We ran r²SCAN on MgHfNiRh (F-43m) and found that its spectral reflectance R(λ) at 450 nm is 37 %, its spectral reflectance R(λ) at 550 nm is 41 %, its spectral reflectance R(λ) at 633 nm is 33 % and its spectral reflectance R(λ) at 650 nm is 34 %.

We ran HSE06 on rock-salt EuSe (#225) and found that its calculated direct band gap is 0.90 eV.

When NaMoO(PO4) (C2/c) is calculated with r2SCAN+U, the cell volume per atom is 11.9 Å3/atom.

When SrRh2Si (Pmmn) is calculated with r²SCAN, the formation enthalpy is -0.69 eV/atom.

We ran r2SCAN+SOC on triclinic C16H18N4O2 (#2) and found that its valence-band spin splitting is 0.00 meV, its spin-splitting parameter α of the valence band is 0.00 eV Å, its conduction-band spin splitting is 0.00 meV and its conduction-band spin-splitting coefficient α is 0.00 eV Å.

We ran r2SCAN+rVV10 on cubic Tl2TcBr6 (#225) and found that its mean-field ordering temperature is 35 K, its TCW is -104 K, its total magnon bandwidth W_mag is 12 meV and its spin-wave velocity vsw (maximum) is 9.3 km/s.

When orthorhombic Ti6Zn5In (#71) is calculated with r²SCAN, the plasma frequency is 4.47 eV, the RMS Fermi velocity is 5.22 ×10⁵ m/s, the product of resistivity and mean free path is 13.7 ×10⁻¹⁶ Ω m², the smallest principal plasma frequency is 3.19 eV, the Drude plasma energy (maximum over directions) is 5.18 eV and the resistivity scaling figure of merit ρλ for the best axis is 10.2 ×10⁻¹⁶ Ω m².

When tetragonal Sc5SbTe4 (#87) is calculated with r2SCAN+rVV10, the unscreened Drude plasma energy is 4.48 eV, the lowest unscreened intraband plasma energy over electric-field directions is 4.38 eV, the lowest plasmon energy ħω_pl is 16.93 eV, the opaque-surface solar absorptance α_sol is 56 %, the luminous transmittance of a 10 nm thick film is 59 % and the spectral width of the hyperbolic regime is 0.00 eV.